Computed values

| Compound | Space group | Case | Functional | Result | measured |
|---|---|---|---|---|---|
| InZr2TiN5 | No. 62 | - | r2SCAN | formation energy per atom -1.3 eV per atom | - |
| Sc4In2O9 | P-3c1 | (01-12) surface | r2SCAN | surface formation energy 1.3 J m-2 | - |
| Cu5Sc2AlF24 | No. 10 | - | r2SCAN+U | largest local moment 1.24 μ_B; magnetization 0.00 T; ferromagnetic stabilization energy relative to the lowest competing magnetic order -58 meV per magnetic atom | - |
| Cu3GaO6 | No. 146 | - | r2SCAN | calculated direct band gap 0.91 eV | - |
| Ir2O3F | No. 2 | - | r2SCAN | formation energy per atom -0.9 eV per atom | - |
| 2H delafossite CuFeO2 | - | - | r2SCAN+U | density ρ 5.50 g/cc; formation energy with respect to competing phases 12 meV/atom | CuFeO2 (delafossite, R-3m): density 5.41 g/cm³ |
| ordoñezite (ZnSb2O6) | - | (103) face | r2SCAN | surface formation energy 1.5 J m-2 | - |
| Li3LaAs2 | No. 186 | - | r2SCANh | magnetization M 0.0 μB per atom | - |
| Bi2PdHfSe6 | No. 143 | - | r2SCAN+rVV10 | density ρ 7.30 g/cc; formation energy with respect to competing phases 60 meV/atom; E_coh 3.94 eV per atom; total density of states (TDOS) at EF 0.19 per eV per atom | - |
| CsSr4YAs4 | P1 | no spin | r2SCAN | average volume per atom 42 A^3/atom | - |
| In3Ti2N5 | No. 36 | - | r2SCAN | formation energy per atom -0.6 eV per atom | - |
| TaVS2 | No. 194 | - | r2SCAN+rVV10 | formation energy per atom -1.1 eV per atom | - |
| SrZn2MoN4 | No. 198 | - | r2SCAN | magnetization M 0.0 μB per atom | - |
| Y2MoO6 | Ccce | - | r2SCAN+rVV10 | magnetization M 0.0 μB per atom | - |
| RbAgF4 | I4/mcm | - | r2SCAN | average volume per atom 18 A^3/atom | - |
| MgTaO3 | I-4m2 | - | r2SCAN | magnetization M 0.0 μB per atom | - |